Q: What does DFT-r2SCAN give for LaCuAl3 (Fmm2)?
A: The elastic Debye temperature θ_D is 426.3 K.

Task: estimate the DFT-PBEsol result for orthorhombic Al5Ru6Ti (No. 65).
Answer: elastic Debye temperature θ_D 512.3 K

Task: estimate the MACE-MPA-0 (machine-learned potential) result for monoclinic ordered Ga0.2Al0.8As0.4Sb0.6 (No. 8).
Answer: elastic Debye temperature θ_D 281.2 K

Q: What does DFT-PBEsol give for hexagonal CaHPZn (No. 186)?
A: The elastic Debye temperature θ_D is 489.8 K.

Q: What does DFT-PBEsol give for Y3NiZn2 (P2/m)?
A: The elastic Debye temperature θ_D is 292.0 K.

Task: estimate the SevenNet-l3i5 (machine-learned potential) result for monoclinic Al4N3P (No. 6).
Answer: elastic Debye temperature θ_D 682.6 K

Task: estimate the DFT-r2SCAN result for orthorhombic AlMg2NaS2Se2 (No. 42).
Answer: elastic Debye temperature θ_D 272.7 K

Q: What does DFT-r2SCAN give for monoclinic CGe3Sn2 (No. 8)?
A: The elastic Debye temperature θ_D is 325.6 K.

Task: estimate the DFT-r2SCAN result for Sc2VAsO8 (I-4m2).
Answer: elastic Debye temperature θ_D 592.2 K

Q: What does DFT-PBEsol give for Cs4Au2AsP (Amm2)?
A: The elastic Debye temperature θ_D is 103.0 K, the direction-averaged hole mass m_h (harmonic mean) is 0.730 m_e and the maximum phonon frequency at Γ (simulation cell) is 296.5 1/cm.

Task: estimate the MACE-MPA-0 (machine-learned potential) result for tetragonal Fe2TaTi5 (No. 115).
Answer: elastic Debye temperature θ_D 272.6 K

Task: estimate the DFT-PBEsol result for cubic BaINaO6Sr (No. 216).
Answer: elastic Debye temperature θ_D 390.1 K